Computed values

gas-phase reaction [AlH2(NMe2)]2 → 2 AlH2(NMe2)
functional: CCSD(T)//PBE0-D3(BJ)
remark: not checked against measurements
enthalpy of dissociation at 298 K: 229.3 kJ mol⁻¹

hydrogenated amorphous silicon carbonitride (SiCN:H) with 39% H (modelled as Si36N22C28H54), reaction Si-N + NH3 → Si-NH2 + H-N of one molecule with one Si-N bond, at one 1.77 Å bond picked for a low transition state, with the attacked Si bonded to 2 N and 2 C, and the leaving N to 1 H and 2 Si at angles of 116° and 118° to the bond
functional: PBE0-D3(BJ) on r2SCAN+rVV10 geometries
remark: barely checked against measurements; the glass is a bond-switching model; probably about 0.2 eV too low, to judge by coupled cluster on molecules
reaction barrier measured from the free molecule and the empty glass: 0.70 eV
activation energy Ea from the lowest-energy pre-reaction state at the bond: 1.15 eV

aqueous-phase Si–N bond cleavage by H2O, aided by F⁻, in the SiN_x model cluster Si(NH2)2F-NHSiH3, 3 further explicit waters, etchant at 1 mol/L, associative path
functional: PBE0-D3(BJ)/SMD//B3LYP-D4
remark: this method missed its lab check; the change with temperature is unreliable; probably overstates the barrier, as another protonated group would leave first; ωB97M-V's Si-N barriers are far below those from measured etch rates
log₁₀(k_TST/s⁻¹) per bond (80 °C, [etchant] = 1 M): 1.7

bcc Mo(110) / one sheet of graphene / bcc Mo(110) junction, listed from the bottom up, matched at 6:8:6 surface cells, strained by up to 2.3%, each crystal's close-packed rows turned from the last one's by 7° then 7°, taking the sheet's zigzag rows
functional: r2SCAN+rVV10
remark: an idealized interface; a layer is distorted or partly rebuilt
interlayer spacing (between the lower Mo and the graphene): 2.67 Å
shortest Mo-C distance (between the lower Mo and the graphene): 2.21 Å